According to DFT-r2SCAN, an O atom (bonded to 4 In; 3.77 Å from the defect) at an O vacancy (charge +2; the missing O was bonded to 2 In and 2 Zn; nearest metals In at 2.0 Å, Zn at 2.2 Å, Zn at 2.3 Å, Ga at 3.4 Å and Ga at 3.8 Å) in low-density amorphous structure of InGaZnO4 at 5.24 grams per cubic centimetre (remark: not checked against measurements; a learned potential made the glass; includes a lasting rearrangement of the glass; without the cell's charged background, about 0.2 eV higher per unit of positive charge; with the core hole its sign may differ) has an initial-state O 1s binding-energy shift (relative to its element's mean in the defect-free film) of -0.42 eV and an initial-state O 1s binding-energy shift (relative to the same atom without the defect) of -0.12 eV.
At the r²SCAN + one-dimensional multiphonon theory with HSE06 coupling level, Fe on Si's site in diamond cubic Si in Fd-3m (net spin 3 μB at charge +1 and 4 μB at charge 0) (remark: the spin is unsure; the carrier changes its orbital on the way; such values missed their lab check badly, and real capture can be far faster) shows a direct multiphonon capture cross-section at 300 K (hole capture at charge 0) of 4.1e-14 cm².
According to r²SCAN+rVV10, the reaction [C4H9S]* + MoO2Cl2 → Cl* + [C4H9S]MoO2Cl at a full inhibitor layer of butanethiol (bound by BuSH → C4H9S* + ½ H2; 5.4 per nm²), less one molecule per cell, on clean Pt(111) surface (1.67 nm² surface unit cell) (remark: not checked against measurements; the separated products may be too high) has a reaction energy (from the separated reactants to the separated products) of 1.32 eV.
According to DFT-r2SCAN, a copper dopant on a titanium site in tetragonal PbTiO3 in P4mm (remark: the spin is unsure; this charge state isn't settled) has a local moment on the Cu atom (charge -1, in its PAW sphere) of 0.91 μB and a local moment on the Cu atom (charge -2, in its PAW sphere) of 0.66 μB.
At the DFT-r2SCAN level, interstitial hydrogen in C1 W1 in P-6m2 (lowest-energy site, H coordinated by 3 W and 6 C) shows a vibrational energy ħω of H in the fixed host (lowest of three modes) of 54 meV, a vibrational energy ħω of H in the fixed host (middle of three modes) of 255 meV and a vibrational energy ħω of H in the fixed host (highest of three modes) of 255 meV.
According to LAK + Boltzmann transport with a constant relaxation time, As2 Na1 Sn2 in R-3m (r2SCAN lattice parameters and atomic positions) (remark: the same calculation in r2SCAN missed its lab check on Hall coefficients for a constant mean free path; without dispersion, so weakly bound layers or chains may lie too far apart; the mean Hall coefficient's sign depends on the scattering that is assumed; so anisotropic that a polycrystal's value can lie far from the mean) has an ordinary weak-field Hall coefficient at 295 K (negative if electron-like) (field along a) of -9.41 ×10⁻¹⁰ m³/C, an ordinary weak-field Hall coefficient at 295 K (negative if electron-like) (field along c) of -4.09 ×10⁻¹⁰ m³/C and an ordinary weak-field Hall coefficient at 295 K (negative if electron-like) (averaged over directions) of -7.63 ×10⁻¹⁰ m³/C.
According to r²SCAN ΔSCF on r²SCAN+rVV10 geometries, a Hf atom (in Cl2H3HfN2; bonded to 2 N and 2 Cl, and to 2 O of the surface) of the adsorbed product of the step O-HfCl3* + N2H4 → O-HfCl2(NHNH2)* + HCl (earlier: HfCl4 binds at O-H and loses Cl as HCl) on (101) face of alpha-cristobalite SiO2 carrying 4.9 hydroxyls per square nanometre as single silanols (areal coverage of 0.61 per square nanometer) (remark: not checked against measurements; the product may have lower forms; less sure for a transition metal in a compound) has a core-level Hf 4f7/2 binding-energy shift (relative to Hf bonded to 4 Cl in gaseous HfCl4) of -1.64 eV, an initial-state part of the Hf 4f7/2 shift (relative to Hf bonded to 4 Cl in gaseous HfCl4) of -1.04 eV and a final-state (screening) part of the Hf 4f7/2 shift (relative to Hf bonded to 4 Cl in gaseous HfCl4) of -0.60 eV.
At the HSE06 on r²SCAN+rVV10 geometries level, wurtzite GaN, 180° domain wall, (11-20) wall plane (a-plane (armchair) inversion domain boundary, +3% basal-plane biaxial strain) (remark: not checked against measurements; small changes of the gap are unreliable) shows a computed band gap (of a single domain, on the supercell's k-mesh) of 2.80 eV, a computed band gap (with the walls, on the supercell's k-mesh) of 2.77 eV, a valence band edge relative to a single domain's of 0.04 eV and a conduction band edge relative to a single domain's of 0.01 eV.
According to optB88-vdW//rev-vdW-DF2, the reaction Rh(EtCp)(chd)(g) + 35/2 H2(g) → Rh(s) + 13 CH4(g) (chd: 1,3-cyclohexadiene) (remark: this method missed its lab check, putting depositions too far uphill) has an electronic reaction energy of -13.72 eV, a reaction free energy with each gas at 1 bar (200 °C) of -8.89 eV, a reaction free energy with each gas at 1 bar (300 °C) of -8.41 eV and a reaction free energy with each gas at 1 bar (400 °C) of -7.87 eV.
According to DFT-HSE06, the complex formed by an oxygen dopant on a nitrogen site and a hafnium dopant on an aluminum site in Al1 N1 (ground-state structure at each charge state q) (remark: not checked against measurements) has a change in formation energy at a hydrostatic volume change of -1.5% (charge -1, Fermi level at the valence band top) of 260 meV, a change in formation energy at a hydrostatic volume change of +1.5% (charge -1, Fermi level at the valence band top) of -256 meV, a change in formation energy at -2% biaxial strain in the (001) plane (charge -1, Fermi level at the valence band top) of 656 meV, a change in formation energy at +2% biaxial strain in the (001) plane (charge -1, Fermi level at the valence band top) of -688 meV, a change in formation energy at -1% strain under uniaxial stress along [100] in the most favourable orientation (charge -1, Fermi level at the valence band top) of 114 meV and a change in formation energy at +1% strain under uniaxial stress along [100] in the most favourable orientation (charge -1, Fermi level at the valence band top) of -141 meV.
At the scalar-relativistic r²SCAN level, an isolated pair of neutral Si and Kr atoms (lowest electronic state found, relative to the separate atoms) (remark: not checked against measurements) shows an interaction energy (1.1 Å apart) of 73.22 eV, an interaction energy (1.2 Å apart) of 50.17 eV, an interaction energy (1.3 Å apart) of 34.06 eV, an interaction energy (1.4 Å apart) of 23.00 eV, an interaction energy (1.5 Å apart) of 15.48 eV and an interaction energy (1.6 Å apart) of 10.41 eV.
According to TASK, V_O near the interfaces of a Hf0.5Zr0.5O2/SiO2 bilayer on Si(001) (3.7 Å into the amorphous Hf0.5Zr0.5O2 from interface 3, the second interface of SiO2 with Hf0.5Zr0.5O2, at a site bonded to 2 Hf + 1 Zr) (remark: one site in one model; shallow levels aren't counted; a lower structure may be missing) has a stable charge with the Fermi level at the VBM of Si of 2 e and a stable charge with the Fermi level at the CBM of Si of 0.00 e.
According to transition-state theory on r²SCAN+rVV10, the reaction MoO2Cl2 → MoO2Cl* + Cl* at a full inhibitor layer of phenol (bound by phenol → C6H5O* + ½ H2; 2.6 per nm²) on bare Mo(110) (1.54 nm² cell, gas at 10 Pa) (remark: not checked against measurements; from a constrained structure, not a true saddle; with estimated vibrations) has a log10 of the prefactor of the reaction from the adsorbed state in s⁻¹ (400 °C) of 13.2 and a log10 of the rate constant of the reaction from the adsorbed state in s⁻¹ (400 °C) of 4.2.
According to ωB97M-V//ωB97X-D3(BJ), H3PO4⁻(g) → PO(OH)2⁻(g) + OH(g) (parent molecule: phosphoric acid) (remark: not checked against measurements; the ion is at best metastable) has a dissociation energy at 0 K of 2.57 eV.
According to rev-vdW-DF2, the reaction CH2N* → CH2* + N* on Ru(0001) (remark: not checked against measurements) has a reaction energy (each species adsorbed separately) of -0.39 eV.
According to HSE06 on r²SCAN+rVV10 geometries, P21/c ZrO2 with 12.5% of the cations replaced by La and 12.5% by Nb (zero external stress, random alloy modelled by one Zr24La4Nb4O64 SQS) (remark: not checked against measurements; the polar phase is strongly distorted) has an energy relative to the polar Pca21 phase of 9.9 meV per formula unit.
According to DFT-r2SCAN, β-WB in Cmcm (r2SCAN structure, axes c < a < b) has a mean Fermi velocity of 8.10 ×10⁵ m/s.
At the RPBE on r²SCAN+rVV10 geometries level, one Sr atom on free-standing pristine monolayer InSe (remark: not checked against measurements; may not be converged; a trap on the path costs more to leave) shows a barrier to pass through the sheet from where it lands of 1.29 eV.
According to RPBE//rev-vdW-DF2, CoSi(100) slab with Co/Si termination and a CH2CHCH2 adsorbate layer (1.17 nm² surface supercell) (remark: not checked against measurements) has a mean formation energy per adsorbate (0.9 per nm², against CH4(g) and H2(g)) of 2.90 eV, a mean formation energy per adsorbate (1.7 per nm², against CH4(g) and H2(g)) of 2.96 eV, a mean formation energy per adsorbate (2.6 per nm², against CH4(g) and H2(g)) of 3.06 eV, a mean formation energy per adsorbate (3.4 per nm², against CH4(g) and H2(g)) of 3.14 eV, a mean formation energy per adsorbate (4.3 per nm², against CH4(g) and H2(g)) of 3.43 eV and a mean formation energy per adsorbate (5.1 per nm², against CH4(g) and H2(g)) of 3.87 eV.
According to DFT-r2SCAN, diffusion of As along the fcc Cu Σ5 (310)[001] symmetric tilt GB (remark: this method missed its lab check) has an activation energy including any defect formation (along [001]) of 0.91 eV, an activation energy including any defect formation (along [1-30]) of 1.19 eV, an activation energy in the easiest direction minus the bulk's of -0.73 eV and an activation energy in the easiest direction minus the bulk's, plus the segregation energy of -1.39 eV.
At the ωB97X-D3(BJ) level, gaseous GaH(NH2)2⁻ (doublet, anion of: diamidohydridogallium) (remark: the ion is at best metastable) shows a Hirshfeld charge on the Ga atom of -0.07 e, a Hirshfeld charge on the lone H on the central Ga of -0.21 e, a Hirshfeld charge on each amido ligand of -0.36 e, a Hirshfeld spin population on the Ga atom of 0.72, a Hirshfeld spin population on the lone H on the central Ga of 0.07 and a Hirshfeld spin population on each amido ligand of 0.11.
According to harmonic transition-state theory on optB88-vdW//rev-vdW-DF2, the reaction RhF6* + H* → RhF5* + HF* on Al/Rh-terminated RhAl(110) (remark: the same calculation in rev-vdW-DF2 missed its lab check on barriers; the surface itself rearranges; only an estimate, as no saddle converged) has a log10 of the backward rate constant in s⁻¹ (300 °C, per site at unit coverages) of -9.5.
At the CCSD(T)//ωB97X-D3(BJ) level, the gas-phase dissociation NHSiMe3 → (CH3)3SiN + H (parent molecule: trimethylsilylaminyl radical) (remark: not checked against measurements) shows a bond dissociation energy at 0 K of 4.08 eV.
According to DFT-r2SCAN, a fluorine dopant on an oxygen site in hexagonal La2O3 (ground-state structure at each charge state q) (remark: not checked against measurements) has a relaxation volume (charge -1, Fermi level at the valence band top) of 5.6 Å³ and a relaxation volume (charge -1, Fermi level at the conduction band bottom) of 5.3 Å³.
According to B2GP-PLYP-D3(BJ)//ωB97X-D3(BJ), the dissociative attachment process e + AsF2Cl → F + AsFCl⁻ in the gas phase (remark: not checked against measurements) has a thermochemical threshold energy at 0 K of 3.29 eV.
According to binary-encounter-Bethe (BEB) theory on Hartree-Fock orbitals with an ωB97M-V threshold, gaseous Ru(CO) (name: carbonylruthenium) (remark: not checked against measurements; Hartree-Fock's electronic state may differ from DFT's) has an electron-impact ionization rate coefficient (Maxwellian electrons, kT = 2 eV) of 6.6e-16 m³/s, an electron-impact ionization rate coefficient (Maxwellian electrons, kT = 3 eV) of 3.8e-15 m³/s, an electron-impact ionization rate coefficient (Maxwellian electrons, kT = 5 eV) of 1.8e-14 m³/s and an electron-impact ionization rate coefficient (Maxwellian electrons, kT = 10 eV) of 7.6e-14 m³/s.
At the PW6B95-D3(BJ)//ωB97X-D3(BJ) level, the gas-phase reaction HfCp2Cl2 + SiH3NHSiH3 → Hf(N(SiH3)2)CpCl2 + CpH (second reactant: a molecular model of an imide bridge; surface modeled: silicon nitride) (remark: not checked against measurements) shows an activation enthalpy at 298 K (from separated reactants, singlet path) of 117.8 kJ/mol.
According to RPBE//r²SCAN+rVV10, the reaction N-H* + SiH4 → N-SiH3* + H2 (first ligand exchange) on β-Si3N4(0001) bearing 6.0 NH2 groups and 6.0 NH groups per nm² (surface cell area 1.50 nm²) (remark: r2SCAN+rVV10 missed its lab check on barriers) has an activation barrier (from the adsorbed state) of 1.62 eV, a transition-state energy (relative to the separated reactants) of 1.83 eV, a reverse barrier (from the adsorbed products) of 1.98 eV and an overall barrier (largest rise from any state to a later one, desorption included) of 1.83 eV.
According to ωB97M-V//ωB97X-D3(BJ), the gas-phase dissociative electron attachment e⁻ + GeCl2(OH) → GeCl2 + OH⁻ (remark: not checked against measurements) has a thermochemical threshold energy at 0 K of 0.43 eV.
At the ωB97X-D3(BJ) level, the transition structure for the gas-phase insertion reaction between Ti(CH3)Cl3 and SiH2 to give Ti(SiH2Cl)(CH3)Cl2 (singlet channel, step 2 out of 2) shows a magnitude of the imaginary frequency of 73 cm-1 and a total Hirshfeld charge on the first reactant's atoms of -0.10 e.
At the r²SCAN+rVV10//rev-vdW-DF2 level, SiFN(CH3)2 adsorbed on the Si-terminated CoSi2(111) surface (remark: the same calculation in rev-vdW-DF2 missed its lab check) shows a formation energy (against CH4(g), NH3(g), SiH4(g), HF(g) and H2(g)) of -0.92 eV.
At the HSE06 on r²SCAN geometries level, an O atom (bonded to 1 In and 2 Ga; 2.55 Å from the defect) at interstitial H (charge -1; as H on metal; nearest metals Ga at 1.8 Å, Zn at 1.9 Å, In at 2.0 Å, Ga at 3.3 Å and Zn at 3.7 Å) in amorphous In-Ga-Zn-O (In:Ga:Zn = 2:2:1) (remark: such values missed their lab check; a learned potential made the glass; usually not the lowest form at this charge) shows a quadrupole coupling C_Q of ¹⁷O of 3.86 MHz.